First-principles data

Crystal  Symmetry  Case  Theory  Atomic volume [A^3/atom]
BaAlAsO$_{3}$F$_{2}$  No. 190  -  GGA-PBEsol  14.0
CdHgPBr  No. 25  2 GPa  vdW-DF-cx  27.9